{"formula": "short-circuited W(110)/Pca2_1-Hf0.5Zr0.5O2(001)/W(110) heterostructure", "case": "monodomain ferroelectric 6 cation layers thick, bcc W strained to be commensurate with it, ordered cation sublattice, sharp interfaces, zero of polarization at cubic fluorite", "xc": "r2SCAN+rVV10", "remark": "this method missed its lab check; the film is so thin that its interfaces distort its middle; includes any change in the interface's bonding", "change in the electron barrier on polarization switching (pointing away from the electrode minus toward it) [eV]": -0.25, "change in the electron barrier on polarization switching (pointing away from the electrode minus toward it, scaled to a thick film) [eV]": -0.23, "effective screening length [Å]": -0.018}